Simulation summary

Calculations on arsenic-doped WSe2 with a dopant concentration of 10^18 cm⁻³, grown at 1000 °C and anion share 0.1 with VASP (PBEsol with hybrid band edges) (remark: an upper limit) yield a log₁₀ of the concentration of compensating charges in cm⁻³ of 12. Calculations on the (211) facet of V3WB4 (Amm2, no. 38) with RPBE yield a RPBE adsorption energy of H of -0.59 eV, a RPBE adsorption energy of OH of -0.80 eV and a relative adsorption energy E_ad(H) − E_ad(OH) at the RPBE level of 0.21 eV. Calculations on Li2PbCl6 (P312, no. 149) with r²SCAN+rVV10 yield a ΔE_f of -1.44 eV atom⁻¹. With our DFT code (PBE), we obtain for a layer of AlSb on −1.2%-strained Ge5Sn3, starting with the anion plane (remark: positive if it keeps its carrier in the second material) an offset between the valence band maxima of 0.232 eV and a CB offset of 1.48 eV. With r²SCAN+rVV10, we obtain for TlHg2TaO6 (R-3, no. 148) a net spin moment of 0.00 Bohr magnetons per atom. With r²SCAN+rVV10, we obtain for ScInSeBr2 (Pnma, no. 62) a cell volume per atom of 28.1 Å³/atom. With HSE06, we obtain for Li2Zn3S4 (P-4m2, no. 115) a calculated minimum vertical gap between the valence and conduction bands of 3.62 eV. Calculations on the (111) surface of SmRu2B2 (Fddd) with RPBE yield a DFT-RPBE N2 dissociation barrier starting from the gas-phase molecule of 0.64 eV, an activation barrier E_a for N2(ads) dissociation calculated with the RPBE functional of 1.53 eV, a RPBE energy of the N2 dissociation transition state relative to the gas-phase molecule and clean surface of 0.64 eV, an adsorption energy of intact N2 (RPBE) of -0.89 eV and an E_ads(dissociated N2, adjacent fragments, RPBE) of -0.41 eV. With PBE, we obtain for C49-titanium disilicide a net spin moment of 0.00 Bohr magnetons per atom. Calculations on Na2BaSnTe4 (I-42m, no. 121) (element: Sn) with r²SCAN+rVV10, calibrated yield a ¹¹⁹Sn isomer shift of 1.80 mm/s. With r²SCAN+rVV10, we obtain for Ba2ThC6 (C2/c, no. 15) a cell volume per atom of 19.6 Å³/atom. With G₀W₀@r²SCAN, we obtain for PbCl2F2 (I4/mmm, no. 139) a calculated E_g (G0W0) of 4.09 eV. Calculations on HfO2: polar orthorhombic HfO2 with 1 O, 1 Y and 2 H added, and 1 Hf removed, in charge state +1, structure 1fc0a2 with our DFT code (PBEsol) yield an E_rel (start = 0) of 0.31 eV. Calculations on ThAs3N (P21/m, no. 11) with r2SCAN yield a ΔE_f of -0.84 eV atom⁻¹. Calculations on the (011) surface of Mo2N3 (C2/m) with r2SCAN yield an electron work function of 4.00 eV. With PySCF (B3LYP, small basis), we obtain for B(CF3)Cl2 (T = 100 °C) a saddle-point energy on oxide of 0.21 eV, a ΔE_rxn on oxide of -0.55 eV and a log10 of the selectivity toward oxide of -3.54. Calculations on ZrGa2Al (P4/mmm) with r2SCAN yield a calculated density of 6.29 g/cm3, a ΔE vs. competing phases of 75 meV per atom, an energy of cohesion of 4.22 eV atom⁻¹ and a DOS at the Fermi level of 0.40 per eV per atom. Calculations on WSe2–20% WS2 solid solution with 10^20.61 cm⁻³ Ta doping, grown at 1100 °C (anion share 0.8) with VASP (PBEsol with hybrid band edges) (remark: an upper limit) yield a log₁₀ of the concentration of compensating charges in cm⁻³ of 12. Calculations on ScZr3 (Pm-3m, no. 221) with PBE yield a cell volume per atom of 23.2 Å³/atom. Calculations on the (100) facet of LaRhGe (P21/c, no. 14) with r2SCAN yield a surface energy σ of 0.93 J m⁻². With HSE06, we obtain for ordered Cs0.5Rb0.5S (Pmmn, no. 59) a calculated band gap E_g of 2.81 eV. Calculations on MoRuSi (Pnma) with r2SCAN yield a ΔE_f of -0.40 eV atom⁻¹. Calculations on HO–Si–O–Si–NH2 dimers at −1% strain with PBE yield an energy cost of strain and steric crowding of -0.20 eV per dimer. Calculations on KYSiS4 (P21, no. 4) with r2SCAN yield a cell volume per atom of 25.3 Å³/atom.